DFT results

r2SCAN gives chalcopyrite lithium indium telluride in I-42d, #122 a formation enthalpy of -0.8 eV atom⁻¹.
GAM gives Co₂MoHf₂Ta in Fmm2, #42 a formation enthalpy of 0.0 eV atom⁻¹.
HSEsol predicts that Hg4ZnSe2Te3 in Imm2 (+1.5% shear strain between [001] and [010]) has a strain energy Es of 0.514 meV atom⁻¹ and a shearing stress of 0.361 GPa.
PBEsol predicts that NiSiO3 in R-3 has a lowest optical-branch frequency at the BZ center (negative for an imaginary mode) of 200.7 1/cm.
PET-OMAD-S (machine-learned potential) predicts that AlSc₆N₇ in Immm, #71 (+1.6% biaxial strain in the (001) plane, other dimensions held) has a lowest optical-branch frequency at the BZ center (negative for an imaginary mode) of -106.1 1/cm.
HSE06 predicts that half-Heusler ZrPdGe in F-43m has a calculated lowest direct band-gap energy E_dir of 1.738 eV.
PBEsol+SOC gives AlCo₂Si in P4/mmm, #123 (remark: doubtful: it includes the strain energy of another functional's geometry) a ΔE_mix vs. Pm-3m CoSi and Pm-3m CoAl of -54.64 meV atom⁻¹.
PBEsol gives rock-salt titanium nitride in Fm-3m, #225 a density of states N(E) averaged over approximately EF ± 0.2 eV of 0.399 states/eV per atom, an average electron speed at the Fermi level of 7.349 10⁵ m/s, an isotropically averaged Drude plasma energy of 7.931 eV and a direction-averaged ρλ of 5.916 10⁻¹⁶ Ω m². As measured, it has a plasma energy of 7 eV.
HSE06+D3 predicts that LaHBr₂ in R3m, #160 has a mass density of 4.782 g/cm³, an average distance from each atom to its closest neighbor of 2.711 angstrom, a cell parameter a of 4.096 angstrom, a c of 21.49 angstrom and an average nearest-neighbor distance at the 6-coordinate Br site of 3.056 angstrom.
PBEsol predicts that Al₅Ti in Cm, #8 has an intrinsic resistivity at 300 K of 15 micro-ohm cm.
LDA gives C15b SnCu₄Mg a lowest optical-branch frequency at the BZ center (negative for an imaginary mode) of 81.75 1/cm.
rVV10 predicts that VMoTe₄ in P-6m2, #187 (-3% uniaxial strain along [1-100]) has a largest local magnetic moment (spin contribution) of 1.020 Bohr magnetons, a strain energy Es of 6.883 meV atom⁻¹ and a uniaxial tensile stress (negative in compression) of -2.746 GPa.
rVV10 gives Ta4Se3S5 in P3m1 (remark: without LO-TO splitting) a highest-frequency Γ mode without LO–TO splitting of 343 1/cm.
r2SCAN gives Cu3Au-type InPt₃ (+3.6% uniaxial strain along [001]) a mass density of 17.79 g/cm³, an average distance from each atom to its closest neighbor of 2.803 angstrom, a shortest In–neighbor distance in the first coordination shell of 2.803 angstrom, a distance from indium to the furthest atom in its first coordination sphere of 2.873 angstrom and an average lateral strain of -1.256 %. As measured, unstrained InPt3 (yixunite, Pm-3m) has a density of 18.33 g/cm³.
PBEsol gives In3AlP2N2 in Cmm2 a density of states N(E) averaged over approximately EF ± 0.2 eV of 0.098 states/eV per atom.
HSE12 gives CsLiSe in P-6m2 a calculated lowest direct band-gap energy E_dir of 3.418 eV.